Computed values

| crystal | system | method | remark | ionization energy [eV] |
|---|---|---|---|---|
| SnPtTeSSe2 | neutral antisite Sn on the Te sublattice in a sheet, cell size N_atoms = 36 | DFT (PBEsol) | doubtful | 4.98 |